Formula  Case  Method  Remark  ¹⁷O C_Q [MHz]  Quadrupole asymmetry parameter η
a-InGaZnO$_4$ obtained at a quenching rate of 270 K ps⁻¹  O atom (bonded to 2 In and 1 Zn; 2.78 Å from the defect) at an O vacancy holding one H (charge +1; as H on metal; the missing O was bonded to 1 In, 1 Ga and 2 Zn; nearest metals Ga at 1.9 Å, In at 2.2 Å, Zn at 2.3 Å, Zn at 2.5 Å and Zn at 3.6 Å)  r2SCAN  such values missed their lab check; a learned potential made the glass; includes a lasting rearrangement of the glass  5.41  0.19